When the gas-phase ligand exchange RuCp2 + AlCl3 → RuCpCl + AlCpCl2 is calculated with ωB97M-V//ωB97X-D3(BJ) (remark: not checked against measurements), the ΔH of reaction at 298 K is 247.3 kJ mol⁻¹, the reaction free energy ΔG at 100 °C and 1 bar is 219.3 kJ mol⁻¹, the reaction free energy ΔG at 200 °C and 1 bar is 212.4 kJ mol⁻¹, the reaction free energy ΔG at 300 °C and 1 bar is 205.6 kJ mol⁻¹ and the reaction free energy ΔG at 400 °C and 1 bar is 198.9 kJ mol⁻¹.
We ran r²SCAN-D4//PBE0-D3(BJ) on the gas-phase reaction Pb(OiPr)4 → Pb(OH)(OiPr)3 + propene (remark: not checked against measurements) and found that its enthalpy change of the reaction at 298 K is 74.5 kJ mol⁻¹.
We ran rev-vdW-DF2//PBE0-D3(BJ) on the gas-phase reaction CH3N(CH3)CH2CH2NCH2 → CH3N(CH3)CH2CH2 + CH2N (remark: not checked against measurements) and found that its molar reaction enthalpy at 298 K is 300.6 kJ mol⁻¹.
When the gas-phase reaction BHI2 → BI2 + H is calculated with r²SCAN+rVV10//PBE0-D3(BJ) (remark: not checked against measurements), the molar reaction enthalpy at 298 K is 399.7 kJ mol⁻¹.
We ran ωB97M(2)//PBE0-D3(BJ) on the gas-phase reaction WH6 + NH3 → WH5(NH2) + H2 (remark: not checked against measurements) and found that its enthalpy change of the reaction at 298 K is -114.5 kJ mol⁻¹.
We ran ωB97M(2)//PBE0-D3(BJ) on the gas-phase reaction CrCp2 + HF → CrCpF + CpH (remark: not checked against measurements; far from the other functionals; a ground state's spin is unsure) and found that its enthalpy change of the reaction at 298 K is 110.9 kJ mol⁻¹.
When the gas-phase reaction AlH2(NHMe) → AlH + MeNH2 is calculated with ωB97M(2)//PBE0-D3(BJ) (remark: not checked against measurements), the enthalpy change of the reaction at 298 K is 212.4 kJ mol⁻¹.
When the gas-phase reaction Al(CH2CHCH2)Cl2 → AlCl2 + CH2CHCH2 is calculated with ωB97M-V//PBE0-D3(BJ) (remark: not checked against measurements), the molar reaction enthalpy at 298 K is 287.2 kJ mol⁻¹.